{"formula": "interstitial N₂ molecule in a-InGaZnO of composition In:Ga:Zn = 5:1:6", "case": "at a site beside a void where it rests at charge 0 as an N2 molecule, with N bonded to Zn at 2.13 Å, and N bonded to In at 2.56 Å, Fermi level at the conduction band minimum, against N2 gas", "xc": "HSE06 (relaxed in HSE06)", "remark": "a learned potential made the glass; not checked against measurements; without dispersion; one site in one model", "formation energy (charge 0) [eV]": 1.40}